First-principles data

## W6C5 (C2/m)
PBE results
average nearest-neighbor distance at the 5-coordinate W site: 2.199 Å